Task: estimate the r2SCAN on HSE06 geometries result for O-site Cl next to Ga-site Li in β-gallium(III) oxide [#12] (charge +1, spin 1, on the Ga site with 4 O at a mean 1.84 Å and the O site with 3 Ga at a mean 1.91 Å, about Cs symmetry).
Answer: total spin population on the Cl atoms 0.03 electrons, total spin population on the Ga atoms -0.04 electrons, total spin population on the Li atoms -0.01 electrons and total spin population on the O atoms 2.03 electrons

Task: estimate the RPBE result for Ru at the Mo/TaN coincidence phase boundary, (110) plane of Mo against the Ta-terminated (0001) plane of WC-type TaN (one solute atom per 1.05 nm², matched at 15:14 surface cells, rotated by 0.4°, TaN strained by 1.4% and -0.7%) (remark: the same calculation in r2SCAN missed its lab check; an idealized interface, with no sites tried inside the TaN).
Answer: change in Griffith work of interfacial separation per solute atom (Rice-Wang, negative if embrittling), solute on the molybdenum fracture surface -0.05 eV

Q: What does DD-RSH-CAM give for Ge-site Ru in cristobalite-like germanium diselenide [#122]?
A: The minimum Ru–Se interatomic distance in charge state -3 is 2.35 Å and the displacement of Ru from the lattice site in charge state -3 is 0.56 Å.

Q: What does TASK on r2SCAN geometries give for O_P-doped InAlP₂ (P-4m2) at 1.56% site fraction, 3.4×10²⁰ O/cm³ (ordered alloy, periodic array of neutral dopants, at the undoped r2SCAN lattice, no spin-orbit coupling) (remark: not checked against measurements; one dopant per cell can't show mixed charge states)?
A: The free-carrier-to-dopant ratio n_free/N_dop (carriers in host bands) is 0.00.

Task: estimate the r2SCAN result for a Ga atom (bonded to 5 O; 3.99 Å from the defect) at interstitial H (charge -1; as a hydroxyl; nearest metals Ga at 2.6 Å, In at 2.7 Å, In at 2.8 Å, In at 3.0 Å and In at 3.4 Å) in In-Ga-Zn oxide (amorphous, 3:2:1 metal atomic ratio) (remark: not checked against measurements; a learned potential made the glass; it may ionize in a larger cell; metals trap two of the electrons, and in HSE06 such forms are almost never as stable as charge +1; without the cell's charged background, about 0.2 eV higher per unit of positive charge; with the core hole its sign may differ).
Answer: Ga 1s BE shift (initial state only) vs. mean Ga BE of the defect-free film -0.07 eV and initial-state chemical shift of the Ga 1s XPS binding energy from the same atom's defect-free value 0.03 eV

Q: What does HISS give for a V_Si(H)_3 complex in the near-interface region of Si₂N₂O on Si(001) (3.5 Å into the Si from interface 1) (remark: one site in one model; a nearby site is lower; a lower state of another sort isn't counted; a broken-symmetry spin state; an unsure charge correction; not checked against measurements)?
A: The binding energy of 3 H relative to free atoms (positive = bound), in charge state +2 before and after is 12.10 eV and the binding energy of 3 H relative to free atoms (positive = bound), in charge state -1 before and after is 9.94 eV.

Task: estimate the r2SCAN + transition-state theory with a kT/h prefactor result for a near-interfacial O vacancy in the Al₂O₃/GaAs(001) heterostructure (As-terminated substrate) (5.9 Å into the amorphous Al2O3 from interface 1, the upper As-terminated (001) face of GaAs against Al2O3, total charge +1, reaction: H in the O vacancy → the vacancy + H on a nearby anion) (remark: one path at one site in one model; may include a change elsewhere in the stack; not checked against measurements).
Answer: base-10 logarithm of the zero-point-corrected forward rate in s⁻¹ at 125 °C -20.2 and base-10 logarithm of the zero-point-corrected forward rate in s⁻¹ at 400 °C -6.5

Task: estimate the r2SCAN on HSE06 geometries result for Si on Al's site next to interstitial O in α-Al2O3 [R-3c] (charge 0, spin 1/2, about C1 symmetry, nucleus: O with 3 Al at 1.85 to 2.16 Å and 2 O at 1.89 to 2.08 Å, part of the defect and with the most spin) (remark: this charge is never the stable one; in a test radical the isotropic part was over 25% off the all-electron value).
Answer: ¹⁷O Fermi contact term -99.9 MHz and axial component of the ¹⁷O hyperfine tensor, (A∥ − A_iso)/2 -84.5 MHz

Q: What does r2SCAN+rVV10 give for polar Pca2₁ ZrO₂ with cation-site fractions of 3.12% Si and 3.12% Ce (stress-free, one quasi-random Zr30SiCeO64 cell, uniform polarization reversal through the tetragonal structure)?
A: The volume per cation site at the transition state is 34.22 Å³ and the theoretical bandgap (at the transition state) is 2.44 eV.

Task: estimate the DD-PBE0 on HSE06 geometries result for Mg on Si's site next to S on C's site in 4H-SiC [P63mc] (4H polytype, charge +1, spin 1/2, on the quasi-cubic site of C and the quasi-cubic site of Si, about C1 symmetry, nucleus: Si with 4 C at 1.87 to 1.91 Å, 1.87 Å from the atom with the most spin) (remark: the isotropic part lacks core polarization).
Answer: isotropic HFCC of ²⁹Si 21.2 MHz and b(²⁹Si) (A∥ = a + 2b) 0.25 MHz

Task: estimate the r2SCAN result for Ti-site vanadium in rhombohedral BTO.
Answer: Bader charge on V for defect charge state q = +1 2.32 e, Bader charge on V for defect charge state q = 0 2.16 e, Bader charge on V for defect charge state q = -1 1.95 e and Bader charge on V for defect charge state q = -2 1.76 e

Task: estimate the ωB97M-V/SMD//B3LYP-D4 result for the aqueous Si-N bond-breaking etch reaction between two HF molecules and the Si(NH₂)F₂-N(SiH₃)₂ cluster model of SiN_x (3 further explicit waters, etchant at 1 mol/L, its parts already together, associative path) (remark: this method missed its lab check).
Answer: Eel(reactant complex) − Eel(separated reactants) -20.8 kJ mol⁻¹, electronic energy change from the separated reactants to the first intermediate (adduct) -102.9 kJ mol⁻¹, second-TS electronic energy referenced to the separated reactants, Si-F forms and H transfer -97.2 kJ mol⁻¹, electronic energy of the adduct intermediate IM2 with respect to the separated reactants -143.7 kJ mol⁻¹, third transition-state electronic energy for 2 hydrogen transfers, referenced to infinitely separated reactants -127.3 kJ mol⁻¹ and electronic energy ΔE of the third reaction intermediate (adduct) measured from the separated reactants -182.7 kJ mol⁻¹

Task: estimate the r2SCAN ΔSCF on r2SCAN+rVV10 geometries result for a C atom (bonded to 3 H and N; one of 4 alike) of intact adsorbed Mo(NtBu)2(NMe2)2 on uncovered (111) face of copper (coverage 0.67 per nm²) (remark: not checked against measurements).
Answer: core-level C 1s binding-energy shift (relative to C bonded to 3 H and N in gaseous Mo(NtBu)2(NMe2)2, after adding the adsorbate-free surface's work function) -0.40 eV, initial-state part of the C 1s shift (relative to C bonded to 3 H and N in gaseous Mo(NtBu)2(NMe2)2, after adding the adsorbate-free surface's work function) 1.72 eV and final-state (screening) part of the C 1s shift (relative to C bonded to 3 H and N in gaseous Mo(NtBu)2(NMe2)2, after adding the adsorbate-free surface's work function) -2.12 eV

Task: estimate the HSE06 ΔSCF on r2SCAN+rVV10 geometries result for a surface N atom (bonded to 2 Si, and to C of the adsorbate; 0.3 Å below the adsorbate-free surface's top heavy atom; one of 2 alike) beside intact adsorbed Mo(CO)6 on adsorbate-free β-Si₃N₄(0001) (coverage 0.67 per nm²) (remark: its lab check passed, but had no case like this; the surface is metastable, as it has a lower form; at best metastable, as a reacted form is lower).
Answer: BE(N 1s) relative to E_vac of the surface prior to adsorption (single-line experimental calibration) 403.99 eV and binding energy offset of the nitrogen 1s photoemission peak from the substrate's own peak 1.34 eV

Task: estimate the HISS result for a substitutional O atom in silicon (Si) (net spin 1 μB at charge +1 and 0 μB at charge 0) (remark: it has rearranged away from the named sites; a lower electronic state was found; such values missed their lab check).
Answer: vertical emission energy for radiative capture of an electron by the defect in charge state +1 0.70 eV and vertical excitation energy from the VBM to the defect level, initial charge state +1 0.72 eV

Q: What does a mean-field microkinetic model on RPBE//rev-vdW-DF2 (worse than guessing on published processes) give for thermal ALD of NiAl on its own Al-terminated (100) surface, Ni(EtCp)2 then Al(CH₃)₃ (doses: 10 Pa for 2 s then 100 Pa for 10 s, with 5 s purges) (remark: this model missed its lab check; the model has no sink for the precursor's carbon, so any that stays limits growth; saturation is unsure, as dense layers rebuild the surface; the cycles deposit an excess of the co-reactant's metal, with solid C favoured; the co-reactant alone keeps depositing its own metal)?
A: The net GPC (Al, 400 °C) is 11 atoms/nm² and the net GPC (Ni, 400 °C) is 0.00 atoms/nm².

Task: estimate the r2SCAN+rVV10 result for a supported Au cluster (6 atoms) on clean TiO₂(110) in the rutile structure (unreacted with the surface) (remark: this method missed its lab check; depends on the slab's thickness).
Answer: heaped or upright form energy, taken relative to the flat-lying form -0.11 eV

Task: estimate the r2SCAN+rVV10 result for a single Ag adatom at a B step (with a triangular microfacet) of Pt(111) (remark: this method missed its lab check on barriers; the slab's magnetism may be an artefact).
Answer: activation energy for adatom hopping on the upper terrace 0.108 eV, diffusion barrier for hopping along the lower step edge 0.319 eV, interlayer hopping barrier Ea, upper step edge → lower terrace 0.400 eV and ES barrier for descent by hopping, E_saddle(step) − E_saddle(terrace) 0.305 eV

Q: What does ωB97M-V//ωB97X-D3(BJ) give for gaseous AsH2(NiPr2) (name: (diisopropylamino)arsine)?
A: The nitrogen 2p content of the orbital vacated by vertical electron removal is 70 %, the carbon 2p content of the orbital vacated by vertical electron removal is 15 %, the hydrogen 1s content of the orbital vacated by vertical electron removal is 9 % and the root-mean-square radius of the orbital emptied on vertical ionisation is 1.7 Å.

Task: estimate the binary-encounter-Bethe (BEB) theory on G0W0 levels//ωB97X-D3(BJ) result for gaseous Al(nPr)Cl (name: chloro(propyl)aluminium) (remark: not checked against measurements).
Answer: total ionization cross section at an incident electron energy of 50 eV 15.4 Å², total ionization cross section at an incident electron energy of 70 eV 15.8 Å², total ionization cross section at an incident electron energy of 100 eV 15.0 Å², total ionization cross section at an incident electron energy of 200 eV 11.4 Å², total ionization cross section at an incident electron energy of 500 eV 6.50 Å² and total ionization cross section at an incident electron energy of 1000 eV 3.89 Å²

Task: estimate the r2SCAN on r2SCAN+rVV10 geometries result for an F atom (bonded to Si; one of 2 alike) of intact adsorbed SiF2 on Ru(0001), with a full layer of H in fcc hollows (coverage 0.99 per nm²) (remark: a bond of the surface opens).
Answer: ground-state q_Bader(F) -0.84 e, Bader charge of F with the core hole (hole charge included) -0.05 e, ΔN_Bader of the adsorbate (core-hole state minus ground state, overestimates charge transfer) 0.69 and CLS_max − CLS_min for F 1s over like atoms (initial state) 0.15 eV

Task: estimate the HSE06 on r2SCAN geometries result for a Zn atom (bonded to 4 O and 1 H; to 4 O without the defect; 1.73 Å from the defect) at an O vacancy with one H 2.2 Å away (charge -1; as H on metal; the missing O was bonded to 2 Ga and 2 Zn; the metals nearest to the vacant site are Ga at 1.4 Å, Ga at 1.6 Å, Zn at 2.1 Å, Zn at 2.6 Å and Zn at 2.7 Å) in amorphous Ga-Zn-O with Ga:Zn = 1:1 (remark: such values missed their lab check; a learned potential made the glass; metals trap two of the electrons; the sign means little, as η is near 1).
Answer: ⁶⁷Zn quadrupolar coupling constant C_Q -13.7 MHz

Task: estimate the RPBE//rev-vdW-DF2 result for adsorbed CH₂OH on the iridium (111) surface already bearing 1.9 methylcyclopentadienyl groups per square nanometer (1.61 nm² cell) (remark: the same calculation in rev-vdW-DF2 missed its lab check on clean surfaces; the clean surface's cell may differ in width).
Answer: ΔΔE_ads vs. clean surface (positive = weaker binding) 0.30 eV

Task: estimate the r2SCAN result for a vacancy of Zn next to a vacancy of Zn in zinc-blende ZnSe [F-43m] (in its lowest form at each charge) (remark: the pair may not be bound; not checked against measurements).
Answer: P_min (q = -3, EF at VBM), lowest principal value of the elastic dipole tensor Pij (P > 0 for expansion) -10.9 eV, middle eigenvalue of the elastic dipole tensor, charge state -3, EF at the valence band maximum (positive for lattice expansion) -8.0 eV and largest principal value of the elastic dipole tensor in charge state -3 with the Fermi level at the VBM (positive for lattice expansion) -6.9 eV

Q: What does r2SCAN ΔSCF give for Al-site Sc next to H at an interstitial site in aluminum nitride (AlN) (charge +1, atom: Al with 4 N at 1.85 to 1.96 Å, 2.0 Å from the defect) (remark: such values missed their lab check, which had only other elements)?
A: The Al 2p core-level shift (CLS) referenced to the ideal bulk crystal is 0.87 eV, the initial-state component of the aluminum 2p XPS chemical shift, referenced to the defect-free host is 0.89 eV and the final-state term of the Al 2p CLS (referenced to the defect-free bulk) is -0.02 eV.

Q: What does HSE06 on r2SCAN geometries give for a Zn atom (bonded to 4 O; 2.79 Å from the defect) at an O vacancy (charge 0; the missing O was bonded to 1 In and 2 Ga; nearest metals Ga at 1.6 Å, In at 1.9 Å, Ga at 2.4 Å, Zn at 2.8 Å and In at 3.6 Å) in In-Ga-Zn oxide (amorphous, 1:2:1 metal atomic ratio) (remark: such values missed their lab check; a learned potential made the glass)?
A: The ⁶⁷Zn quadrupolar coupling constant C_Q is 14.5 MHz.

Q: What does r2SCAN+rVV10 give for the band of the O-H stretch of weakly hydrogen-bonded OH bonded to Ga and In (one mode per cell) at the reacting site after the step O-H* + Si(OEt)4 → O-Si(OEt)3* + EtOH on amorphous InGaZnO4 with 6.9 OH per nm² (1.2 nm² cell) (remark: such values missed their lab check in r2SCAN+rVV10; one small patch, and a learned potential made the glass; the product may have lower forms)?
A: The harmonic frequency is 3732 cm^-1 and the harmonic freq. (deuterated, H → D) is 2716 cm^-1.

Q: What does HSE06 on r2SCAN geometries give for an O atom (bonded to 3 In and 1 Ga; 2.77 Å from the defect) at an O vacancy holding one H (charge +1; as H on metal; the missing O was bonded to 2 Ga; nearest metals Ga at 1.8 Å, Ga at 2.0 Å, Ga at 2.7 Å, In at 3.3 Å and In at 3.6 Å) in amorphous In-Ga-O with In:Ga = 1:2 (remark: such values missed their lab check; a learned potential made the glass)?
A: The ¹⁷O QCC (C_Q) is 3.51 MHz.

Q: What does PBEsol on rescaled r2SCAN geometries give for an extra Ar atom in amorphous WSi2 (in one cell, at the highest saddle of the easiest endless path, with nearby atoms W 2.59, Si 2.61, Si 2.62, Si 2.65, Si 2.70, W 3.21, W 3.32 Å away, without zero-point energy) (remark: not checked against measurements; for H in metallic glasses such barriers are mostly above the measured ones; a learned potential made the glass)?
A: The permeation barrier per Ar atom with respect to Ar gas is 8.44 eV.

Task: estimate the LDA result for a SrTiO₃/SrZrO₃ superlattice (perovskite structure, (110) orientation) (1 and 3 cation planes in turn, stress-free, space group P21, pseudocubic axes a ≤ b) (remark: the same calculation in PBEsol on the r2SCAN+rVV10 structure missed its lab check).
Answer: aa component of the electronic dielectric tensor 4.94, high-frequency relative permittivity ε∞ in the b direction 4.93 and cc component of the high-frequency dielectric tensor ε∞ 4.77

Task: estimate the PBEsol on r2SCAN+rVV10 geometries result for a free-standing (111) slab of monoclinic (P21/c) HfO₂ with 6 cation layers (bare, doped with 1 Si for Hf per 49 Å² cell, dopants in the outermost cation layer) (remark: the same calculation in r2SCAN+rVV10 missed its lab check).
Answer: Si segregation energy relative to the slab centre (negative if favourable) -1.553 eV per Si

Task: estimate the PBEsol result for Dy-doped wurtzite GaN with Dy on 4.17% of cation sites (stress-free, one quasi-random Ga46Dy2N48 cell, lowest unconstrained path found for polarization reversal in 48 formula units) (remark: not checked against measurements).
Answer: polarization reversal barrier 105.4 meV per formula unit